Calculated properties

Ga3B15P16O2 [P3], two widely spaced dopants | HSE06 | D(E) averaged from about 0.4 eV below to about 0.4 eV above EF: 0.082 states/eV per atom
Fr2CuF6 [Fm-3m] | MS0 | D(E) averaged from about 0.4 eV below to about 0.4 eV above EF: 0.311 states/eV per atom | spin polarisation in the vicinity of the Fermi level: 99.97 % | largest on-site spin moment: 0.631 μ_B
NiCuAl2 [Cm], V_Al[0] (next to 9 Al and 3 Ni), supercell of 36 atoms | r2SCAN+rVV10 | D(E) averaged from about 0.4 eV below to about 0.4 eV above EF: 0.518 states/eV per atom
Mg2FeCu7In2 [Cmm2], close pair | HSE06 | D(E) averaged from about 0.4 eV below to about 0.4 eV above EF: 0.340 states/eV per atom | spin polarisation in the vicinity of the Fermi level: -2.14 % | net μ_spin per cell: 5.753 μ_B | largest on-site spin moment: 3.138 μ_B
Au3Al2 [Pnma] | BLYP (remark: doubtful) | D(E) averaged from about 0.4 eV below to about 0.4 eV above EF: 0.230 states/eV per atom
LaCoGa6 [P4/mmm], Al_Ga (next to 2 Co and 3 Ga), on 1 of 24 sublattice sites | r2SCAN+SOC | D(E) averaged from about 0.4 eV below to about 0.4 eV above EF: 0.392 states/eV per atom
CuNiIrS4 [Imma] | PBEsol+SOC | D(E) averaged from about 0.4 eV below to about 0.4 eV above EF: 0.512 states/eV per atom
RbFe2Te3 [C2221], Mn_Fe, on 1 of 8 sublattice sites | r²SCAN (remark: doubtful: the cells may differ in a second way, such as a distortion that only some of them made, so their differences needn't come from the stated change) | D(E) averaged from about 0.4 eV below to about 0.4 eV above EF: 0.386 states/eV per atom
covellite copper(II) sulfide [P63/mmc] | HSE12s | D(E) averaged from about 0.4 eV below to about 0.4 eV above EF: 0.255 states/eV per atom
RhNiP [P31m], Se_P (3-fold site), on 1 of 9 sublattice sites | PBEsol | D(E) averaged from about 0.4 eV below to about 0.4 eV above EF: 0.427 states/eV per atom
Ba2CoAgN [P4/mmm] | HSE06 | D(E) averaged from about 0.4 eV below to about 0.4 eV above EF: 0.406 states/eV per atom
NbCrS5 [P21/m] | r2SCAN+rVV10 | D(E) averaged from about 0.4 eV below to about 0.4 eV above EF: 0.260 states/eV per atom | spin polarisation in the vicinity of the Fermi level: 54.01 % | largest on-site spin moment: 2.696 μ_B
Mn2Rh2CoIrSi2 [P-4m2] | optPBE-vdW | D(E) averaged from about 0.4 eV below to about 0.4 eV above EF: 0.521 states/eV per atom | spin polarisation in the vicinity of the Fermi level: -1.13 % | largest on-site spin moment: 3.464 μ_B
MoAl5 [R-3c], Zn_Mo, on 1 of 8 sublattice sites | r2SCAN+SOC | D(E) averaged from about 0.4 eV below to about 0.4 eV above EF: 0.302 states/eV per atom
PtNi2Si3 [R3m], Bi_Si (site 1 of 3), on 1 of 12 sublattice sites | v2-sregTM | D(E) averaged from about 0.4 eV below to about 0.4 eV above EF: 0.404 states/eV per atom
Sr8BiSb5 [I-4], O_i[0], supercell of 28 atoms | r²SCAN | D(E) averaged from about 0.4 eV below to about 0.4 eV above EF: 0.547 states/eV per atom
TiCoPtGa [R3m], V_Co[0], supercell of 32 atoms | r²SCAN (remark: doubtful: the average over energy may be far from the value at the Fermi level itself, and can even change the other way) | D(E) averaged from about 0.4 eV below to about 0.4 eV above EF: 0.304 states/eV per atom
ZrRhAl5 [P4/mmm], Zn_Al (12-fold site), 5% Zn doping | PBEsol | D(E) averaged from about 0.4 eV below to about 0.4 eV above EF: 0.289 states/eV per atom
AlB2-type vanadium diboride, Cr_V, on 1 of 8 sublattice sites | SCAN | D(E) averaged from about 0.4 eV below to about 0.4 eV above EF: 0.371 states/eV per atom
RhCo3 [P63/mmc], H_i[0], supercell of 24 atoms | BEEF-vdW | D(E) averaged from about 0.4 eV below to about 0.4 eV above EF: 1.016 states/eV per atom | spin polarisation in the vicinity of the Fermi level: -36.85 % | net μ_spin per cell: 35.38 μ_B | largest on-site spin moment: 1.772 μ_B
La4RuAu [C2/c] | PBEsol | D(E) averaged from about 0.4 eV below to about 0.4 eV above EF: 1.084 states/eV per atom | GH: 14.34 GPa | E_VRH: 38.57 GPa | Hill-averaged Poisson ratio: 0.344 | speed of sound (longitudinal, polycrystalline): 2.670 km s⁻¹ | transverse wave speed cT in a polycrystalline solid: 1.301 km s⁻¹
NiCu2Al3 [P4/mmm] | AM05 | D(E) averaged from about 0.4 eV below to about 0.4 eV above EF: 0.228 states/eV per atom
Ca2Ir3ZnGa4 [P-4m2], Cd_Ga (site 2 of 3), on 1 of 16 sublattice sites | HSE06 | D(E) averaged from about 0.4 eV below to about 0.4 eV above EF: 0.364 states/eV per atom
TaNbPd4 [Cmmm] | r2SCAN+SOC | D(E) averaged from about 0.4 eV below to about 0.4 eV above EF: 0.536 states/eV per atom
Mg5Ag2Zn [Pbam] | PBEsol | D(E) averaged from about 0.4 eV below to about 0.4 eV above EF: 0.298 states/eV per atom
ditantalum silicide [Pnma] | HSE06 | D(E) averaged from about 0.4 eV below to about 0.4 eV above EF: 0.288 states/eV per atom
Ti2Mo4Si5 [C2/c], As_Si (next to 6 Mo, 3 Si and 1 Ti), on 1 of 20 sublattice sites | r²SCAN | D(E) averaged from about 0.4 eV below to about 0.4 eV above EF: 0.593 states/eV per atom
Ti2NbMo5 [I4/mmm], Mo_Nb[0], supercell of 32 atoms | r²SCAN | D(E) averaged from about 0.4 eV below to about 0.4 eV above EF: 0.957 states/eV per atom
MnNiSn4 [I422] | BEEF-vdW | D(E) averaged from about 0.4 eV below to about 0.4 eV above EF: 0.633 states/eV per atom | spin polarisation in the vicinity of the Fermi level: -22.08 % | largest on-site spin moment: 2.851 μ_B
Ba6Ga2O [P21/c], Cs_Ba (site 1 of 3), on 1 of 24 sublattice sites | HSEsol | D(E) averaged from about 0.4 eV below to about 0.4 eV above EF: 0.769 states/eV per atom
TaS2 [R-3m], Sc substituting for Ta, 14.3% Sc | HSEsol (remark: doubtful: the cells may differ in a second way, such as a distortion that only some of them made, so their differences needn't come from the stated change) | D(E) averaged from about 0.4 eV below to about 0.4 eV above EF: 0.245 states/eV per atom
4Hb-tantalum diselenide [P63/mmc], Lu_Ta (site 2 of 2), on 1 of 12 sublattice sites | rVV10 | D(E) averaged from about 0.4 eV below to about 0.4 eV above EF: 0.552 states/eV per atom